amorphous multicomponent oxide with In, Ga and Zn cations in a mole ratio of 3:1:1, H atom (neighbours Zn at 1.66 Å (which has 4 O), In at 2.15 Å (5 O), In at 2.36 Å (5 O); nearest O at 2.42 and 2.47 Å) at an O vacancy with one H 2.9 Å away (charge 0; as H on metal; the missing O was bonded to 2 In, 1 Ga and 1 Zn; the metals nearest to the vacant site are Ga at 1.6 Å, In at 2.2 Å, In at 2.3 Å, Zn at 2.4 Å and Ga at 3.2 Å); LAK on r²SCAN geometries (remark: a learned potential made the glass; the structure isn't a minimum in HSE06; it may ionize in a larger cell; this form is never the stable one in HSE06); s contribution to the local spin moment in the PAW sphere 0.012 electrons
Y/F co-substituted polar orthorhombic Hf0.5Zr0.5O2, Y at 3.12% of the cation sublattice and F at 1.56% of the anion sublattice, 0 GPa, one Zr16Hf15YO63F quasirandom supercell, spatially uniform +P to −P switching, tetragonal pathway; r²SCAN+rVV10; average anion displacement during polarization switching, measured against the cations 0.568 angstrom; mean effective charge of an anion over its switching displacement -1.92 e
tetragonal rutile SnO2, complex of a Sn vacancy and a substitutional Nb impurity at the Sn site, charge -2, spin 1/2, about C1 symmetry, nucleus: O with 3 Sn at 2.07 to 2.08 Å, 2.62 Å from the atom with the most spin; r²SCAN on HSE06 geometries; ¹⁷O NQCC 5.20 MHz; spin-up minus spin-down electron count in the atom's Voronoi cell 0.087 electrons
bare (111)-oriented rhodium surface, ordered monolayer of the alcohol C12H26O (R-OH → RO* + ½ H2, R = dodecyl), packing density 5.36 molecules/nm², 1 per supercell; rev-vdW-DF2 (remark: this kind of calculation missed its lab check; such tilts were far too large); angle between the chain axis and the surface normal 10 degrees
amorphous multicomponent oxide with In, Ga and Zn cations in a mole ratio of 1:4:1, O atom (bonded to 2 Ga and 1 Zn; 3.08 Å from the defect) at an O vacancy with one H 2.5 Å away (charge +1; as H on metal; the missing O was bonded to 3 Ga; the metals nearest to the vacant site are Ga at 1.8 Å, Ga at 2.2 Å, Ga at 2.3 Å, Zn at 2.8 Å and Ga at 3.1 Å); DFT (r2SCAN) (remark: such values missed their lab check; a learned potential made the glass); NQCC C_Q for ¹⁷O 4.59 MHz; quadrupolar asymmetry 0.78
bare (110) surface of NiAl, ordered monolayer of the carboxylic acid C7HF5O2 (R-COOH → RCOO* + ½ H2, R = pentafluorophenyl), packing density 3.46 molecules/nm², 2 per supercell; rev-vdW-DF2; mean number of surface anchoring bonds 2 per molecule; bond length ⟨r(O_mol–Al_surf)⟩ 1.89 angstrom
bare (100) surface of ZrN, ordered monolayer of the thiol C10H5F17S (R-SH → RS* + ½ H2, R = 1H,1H,2H,2H-perfluorodecyl); BEEF-vdW on rev-vdW-DF2 geometries (remark: not checked against measurements; a small difference, which magnifies errors); grafting energy per additional molecule between grafting densities of 2.73 and 3.18 nm⁻² (negative = favourable) -2.1 eV; grafting energy per additional molecule between grafting densities of 3.18 and 3.82 nm⁻² (negative = favourable) -2.1 eV
amorphous In-Ga-Zn oxide (In:Ga:Zn = 2:3:1), Ga atom (bonded to 4 O; 2.40 Å from the defect) at an O vacancy (charge +2; the missing O was bonded to 1 In and 2 Ga; nearest metals Ga at 2.3 Å, Ga at 2.4 Å, In at 2.6 Å, Zn at 2.8 Å and Ga at 3.1 Å); DFT (r2SCAN) (remark: not checked against measurements; a learned potential made the glass; includes a lasting rearrangement of the glass; without the cell's charged background, about 0.2 eV higher per unit of positive charge; with the core hole its sign may differ); initial-state Ga 1s core-level binding energy shift relative to the Ga average in the defect-free film -0.10 eV; initial-state contribution to the Ga 1s binding energy shift, referenced to the same atom with no defect present -0.01 eV
V_O near the a-La2O3/a-SiO2 interface, d = 2.9 Å into a-La2O3 from interface 2, 4 La nearest neighbors, E_F − E_V(a-La2O3) = 0, O2-molecule chemical potential; DFT (r2SCAN) (remark: one site in one model; includes a wider rearrangement of the stack; the carrier is trapped on other atoms nearby; not converged with the cell's size; not checked against measurements); defect formation energy in charge state +1 2.65 eV
non-crystalline Ga-Zn oxide of metal composition Ga:Zn = 5:1, H atom (of a hydroxyl; nearest O at 1.032 and 1.47 Å; its O has Ga at 1.90 Å (which has 4 O), Zn at 1.97 Å (4 O)) at interstitial H (charge +1; as a hydroxyl; nearest metals Ga at 2.3 Å, Zn at 2.3 Å, Ga at 2.7 Å, Ga at 3.0 Å and Ga at 3.6 Å); HSE06 on r²SCAN geometries (remark: such values missed their lab check, which had only other elements; a learned potential made the glass); NQCC C_Q for ²H 0.130 MHz; quadrupolar asymmetry 0.18
wurtzite GaN (P63mc, No. 186), complex of a substitutional P impurity at the N site and a substitutional Ca impurity at the Ga site, μ_tot(q = +3) = 0 μB, μ_tot(q = +2) = 1 μB, q = +3 in a metastable atomic configuration; hybrid DFT (HSE06) (remark: it has rearranged away from the named sites; one charge is never the lowest (negative U); the same atoms are lower as another defect; such energies were too low in their lab check); classical (Franck-Condon) emission energy for radiative electron capture at charge +3 2.48 eV; vertical hole photoionization energy of the defect in charge state +3 0.73 eV
intermediate in the gas-phase protonolysis reaction RuCl2(CO)3 + N2H4 → Ru(NH2NH)Cl(CO)3 + HCl, singlet spin state, no reacting bonds other than H–N (old) and Ru–N (new); ωB97X-D3(BJ); d(H–Cl) for the bond formed by the reaction 2.04 angstrom; H-Cl Mayer bond order (bond formed by the reaction) 0.23
Co substituting for Ru at the RuAl(110)/N-terminated TiN(111) coincidence interface, most compressed Ru site, solute density 1/1.64 nm⁻², coincidence cell 13:21, twist 11.3°, ε(TiN) = 1.7%, -1.2%; DFT (r2SCAN) (remark: not checked against measurements; an idealized interface, with no sites tried inside the TiN); segregation energy relative to a substitutional site in bulk RuAl (negative = favorable segregation) -0.30 eV
theta-Al2O3, complex of a substitutional Hf impurity at the Al site and a substitutional F impurity at the O site, charge -1, spin 1/2, on the O site with 3 Al at a mean 1.83 Å and the Al site with 6 O at a mean 1.93 Å, about C1 symmetry, nucleus: Al with 3 O at 1.80 to 1.89 Å, 2.8 Å from the atom with the most spin; hybrid DFT (HSE06) (remark: the isotropic part lacks core polarization); principal ²⁷Al hyperfine coupling of smallest magnitude -4.02 MHz; ²⁷Al principal hyperfine constant A_ii (middle in magnitude) 5.96 MHz; aluminum-27 A-tensor principal value with the largest magnitude 36.5 MHz
fluorinated monoclinic HfO2(-111), with 18.3 F per nm², O atom (bonded to O and 3 Hf of the surface) of adsorbed atomic O, coverage 0.76 per nm²; r²SCAN on r²SCAN+rVV10 geometries (remark: the surface is metastable, as it has a lower form; a bond of the surface opens; less sure, as electrons probably drifted into a level that the hole pulls down); QTAIM charge of O in the presence of the core hole, including the hole's charge -0.41 e; Bader electrons gained by the adsorbate upon core-hole creation (overestimates the charge transfer) 0.75
an adlayer of IrCp on Ir(100), 1.86 nm² cell; r²SCAN+rVV10//rev-vdW-DF2 (remark: not checked against measurements); mean reaction energy per adsorbate for forming the adlayer from Ir(s), CH4(g) and H2(g), at 3.8 nm⁻² 5.00 eV; mean reaction energy per adsorbate for forming the adlayer from Ir(s), CH4(g) and H2(g), at 4.3 nm⁻² 5.27 eV; mean reaction energy per adsorbate for forming the adlayer from Ir(s), CH4(g) and H2(g), at 4.8 nm⁻² 5.56 eV
near-interfacial Ga_i defect in an a-HfO2/a-InGaZn4O7 stack, 0.1 Å from interface 2 in a-HfO2, bonded to 5 O for q = +3 and to 5 O for q = +1; DFT (r2SCAN) (remark: one site in one model; the same calculation in HSE06 missed its lab check); Hubbard U of the defect level, U_eff, with q = +2 as the middle charge state -1.84 eV
zinc-blende InP (F-43m), H on P's site, charge +2, H relaxed off the site; r²SCAN + T-matrix (remark: not checked against measurements; the defect's scattering is probably a little low; a charged defect's resonance can depend on the cell's size); lowest phonon scattering resonance frequency (sharp or broad) from phase-shift analysis 1.4 THz
W (Im-3m), kink in the step along [1-11] on the (110) surface, unreconstructed, from the vicinal (17 14 -5) and (15 10 -3) surfaces with kinks 11.8 and 10.0 Å apart and terraces 9.2 and 8.8 Å wide, mean of its two sorts of kink; r²SCAN+rVV10 on rescaled PBEsol geometries (remark: this method missed its lab check); kink creation energy 478 meV; inverse linear density of thermal kinks estimated at 25 °C with no kink–kink interaction 1.6e+07 nm; inverse linear density of thermal kinks estimated at 200 °C with no kink–kink interaction 17000 nm; inverse linear density of thermal kinks estimated at 400 °C with no kink–kink interaction 520 nm
non-crystalline Ga-Zn oxide of metal composition Ga:Zn = 1:2, O atom (bonded to 4 Zn; to 3 Zn without the defect; 3.29 Å from the defect) at an O vacancy with one H 3.9 Å away (charge -1; as H on metal; the missing O was bonded to 4 Zn; the metals nearest to the vacant site are Zn at 1.6 Å, Zn at 1.8 Å, Zn at 1.9 Å, Zn at 2.1 Å and Zn at 2.9 Å); DFT (r2SCAN) (remark: such values missed their lab check; a learned potential made the glass; it may ionize in a larger cell; metals trap two of the electrons, and in HSE06 such forms are almost never as stable as charge +1); NQCC C_Q for ¹⁷O -2.61 MHz; quadrupolar asymmetry 0.86
transition state of the gas-phase reaction RuCp2 + Si(OCH3)(OSiH3)3 → Ru(CH3O)Cp + Si(OSiH3)3(cyclo[CHCHCHCHCH]), singlet path, step 1 of 2; second reactant: a molecular model of a methoxy group; surface modeled: silica; ωB97X-D3(BJ) (remark: another of the model's groups binds in the highest saddle, which may lie too low); magnitude of the imaginary vibrational frequency 88 1/cm; net Hirshfeld charge on the first reactant moiety 0.26 e
amorphous Ga-Zn oxide (Ga:Zn = 1:1), Ga atom (bonded to 4 O; 2.93 Å from the defect) at interstitial H (charge -1; as a hydroxyl; nearest metals Zn at 2.4 Å, Ga at 2.5 Å, Ga at 2.6 Å, Zn at 2.6 Å and Ga at 2.9 Å); HSE06 on r²SCAN geometries (remark: such values missed their lab check; a learned potential made the glass; metals trap two of the electrons); ⁷¹Ga quadrupole coupling constant (C_Q) -20.4 MHz
bond scission CH3CH2OH(a) → CH3CH2O(a) + H(a) on Mo(110) with an ethylbenzene adlayer of 1.7 molecules/nm², 1.75 nm² cell, PhEt: ethylbenzene; harmonic transition-state theory on optB88-vdW//rev-vdW-DF2 (remark: the same calculation in rev-vdW-DF2 missed its lab check on clean surfaces' barriers; the search may have missed a lower arrangement of the layer; any barrier to entering the layer is left out); log10 of the reactive sticking coefficient at 300 °C, neglecting site blocking by the layer 0.0
t-HfO2:Y (P42/nmc) with 12.5% Y on the cation sublattice and 3.12% charge-compensating V_O on the O sublattice, in-plane lattice fixed to the polar phase's (001) plane at -2% biaxial strain, most stable orientation of this phase, one Hf28Y4O62 special quasirandom structure; DFT (LDA) (remark: not checked against measurements; the tetragonal cell is distorted, and is tetragonal only on average); mean high-frequency relative permittivity 5.06
polar orthorhombic HfO2 (space group Pca2_1) with 3.12% of the cations replaced by Ca and 3.12% by Mo, fully relaxed, one Hf30CaMoO64 special quasirandom structure (SQS), single-domain, x_1 along the long axis and x_3 along P, with P referenced to fluorite; r²SCAN+rVV10 (remark: not checked against measurements); piezoelectric tensor component e33 -1.47 C/m²; piezoelectric tensor component e31 -2.04 C/m²; piezoelectric tensor component e32 -1.59 C/m²; piezoelectric tensor component e15 -0.28 C/m²; piezoelectric tensor component e24 0.67 C/m²
amorphous In-Zn oxide (In:Zn = 1:2), O atom (bonded to 2 In and 2 Zn; 2.60 Å from the defect) at an O vacancy holding two H (charge 0; as two H on metals; the missing O was bonded to 1 In and 3 Zn; nearest metals Zn at 1.8 Å, In at 1.8 Å, Zn at 2.2 Å, Zn at 2.7 Å and In at 3.2 Å); DFT (r2SCAN) (remark: such values missed their lab check; a learned potential made the glass); NQCC C_Q for ¹⁷O -1.59 MHz; quadrupolar asymmetry 0.62
cubic Y2O3 (Ia-3, No. 206), complex of interstitial O and a substitutional Al impurity at the Y site, lowest formation energy configuration for each q; DD-r²SCAN (remark: not checked against measurements); P_min (q = 0), lowest principal value of the elastic dipole tensor P_ij (P > 0 for expansion) -9.9 eV; intermediate principal elastic dipole component, charge 0 (sign convention: positive = expansive) -8.4 eV; largest principal value of the elastic dipole tensor in charge state 0 (positive for lattice expansion) -3.8 eV
non-crystalline In-Ga oxide of metal composition In:Ga = 3:1, O atom (bonded to 4 In; 2.93 Å from the defect) at interstitial H (charge -1; as H on metal; nearest metals In at 1.8 Å, In at 1.9 Å, In at 3.0 Å, In at 3.1 Å and In at 3.1 Å); LAK on r²SCAN geometries (remark: such values missed their lab check; a learned potential made the glass; usually not the lowest form at this charge); NQCC C_Q for ¹⁷O -1.83 MHz
zircon-type HfSiO4, complex of a Si vacancy and a substitutional Ti impurity at the Hf site, charge -3, spin 1/2, about Cs symmetry, nucleus: Hf with 8 O at 2.05 to 2.27 Å, 2.05 Å from the atom with the most spin; hybrid DFT (HSE06) (remark: the isotropic part lacks core polarization); Hf-177 isotropic HFCC -9.74 MHz; ¹⁷⁷Hf anisotropic hyperfine parameter b (A∥ = a + 2b) 2.50 MHz
amorphous multicomponent oxide with In, Ga and Zn cations in a mole ratio of 3:2:1, O atom (neighbours Ga at 1.92 Å (which has 5 O), In at 2.09 Å (5 O), In at 2.16 Å (6 O), In at 2.47 Å (5 O); 3.69 Å from the defect) at an O vacancy (charge +2; the missing O was bonded to 2 In and 2 Ga; nearest metals In at 2.2 Å, Ga at 2.2 Å, Ga at 2.3 Å, In at 2.4 Å and In at 3.0 Å), smeared by 1 eV, energy axis anchored to the peak position measured for ZnO; r²SCAN with a full core hole (remark: such values missed their lab check; a learned potential made the glass; includes a lasting rearrangement of the glass); O K-edge absorption onset at a cross section of 0.25 Mb 531.86 eV; absorption-weighted mean photon energy ⟨E⟩ at the O K edge from 528 to 548 eV 538.69 eV; O K-edge NEXAFS peak position (1st of 5) 533.3 eV; position of the 2nd of 5 oxygen K-edge absorption peaks 536.1 eV; O K-edge absorption peak energy (3rd of 5 peaks) 538.1 eV; O K-edge XAS peak position (4th of 5 peaks) 543.9 eV
SiO2/Si(001) interface, Si dangling bond (backed by three Si, a centre of the Pb family) near the interface, 0.9 Å into the Si from interface 1, total charge -1, reaction: Si-H + H in a bond of the channel → bare Si + H2; r²SCAN + transition-state theory with a kT/h prefactor (remark: one path at one site in one model; the bonds that change differ from those named; the same calculation in HSE06 missed its lab check); base-10 logarithm of the reverse rate constant (s⁻¹) including zero-point energy at 125 °C 7.0; base-10 logarithm of the reverse rate constant (s⁻¹) including zero-point energy at 400 °C 9.7
melt-quenched amorphous InGaZnO4 (quench rate 270 K/ps), O atom (bonded to 1 In, 1 Ga and 1 Zn; to 1 In, 1 Ga and 2 Zn without the defect; 3.72 Å from the defect) at interstitial H (charge +1; as a hydroxyl; nearest metals Zn at 2.3 Å, Zn at 2.5 Å, Ga at 2.7 Å, Ga at 3.0 Å and In at 3.0 Å); HSE06 on r²SCAN geometries (remark: such values missed their lab check; a learned potential made the glass); NQCC C_Q for ¹⁷O 3.56 MHz